a free-standing ZrO₂ slab (parent phase: tetragonal P42/nmc, orientation: (101), cation layers: 6) (indexed on a 3.6 × 3.6 × 5.2 Å cell, bare, doped with 1 Ge for Zr per 45 Å² cell, dopants in the outermost cation layer) was studied in r2SCAN+rVV10 (remark: not checked against measurements), where its average effective coordination number (ECN) of germanium atoms equals 4.0, its mean Ge bond distance equals 1.811 Å, its mean QTAIM charge of Ge equals 2.40 e and its average change in host bond vectors far from the dopant sites equals 0.01 Å.